hybrid DFT (HSE06) run on ordered Ga0.75Al0.25P in P-43m, No. 215, substitutional Li impurity at the Ga site, chemically ordered alloy (remark: this charge state isn't settled) finished: distance from the Li atom to its nearest neighbour, Ga (charge +4) = 2.46 Å, displacement of the Li atom from the lattice site (charge +4) = 2.39 Å